{"formula": "MgZnO2 (magnesium zinc oxide)", "sg": "P4/mmm, #123", "case": "Vac_O[0] defect (next to 4 Mg and 2 Zn), 32-site supercell", "xc": "DFT (r2SCAN)", "mean outward shift of the defect site's first shell of neighbours [Å]": -0.030, "largest shift of a host atom [Å]": 0.243}
{"formula": "BaSrTe4O12", "sg": "Amm2, #38", "xc": "DFT (PBEsol)", "energy of formation [eV/atom]": -1.57}